Simulation summary

[r²SCAN] amorphous InGaZnO4 (a-InGaZnO4), O vacancy (charge +1; the missing O was bonded to 2 Ga and 1 Zn; nearest metals Ga at 1.7 Å, Ga at 1.8 Å, Zn at 2.0 Å, In at 3.7 Å and Zn at 3.8 Å) (remark: not checked against measurements; a learned potential made the glass; this form is never the stable one in HSE06): rms width of the whole ESR spectrum from In, Ga and H hyperfine coupling = 60.6 mT, standard deviation σ of the entire In, Ga and H hyperfine pattern in ESR after removing the nucleus with the largest contribution = 42.3 mT, spin delocalization (participation ratio, fraction of the ~170-atom cell) = 0.052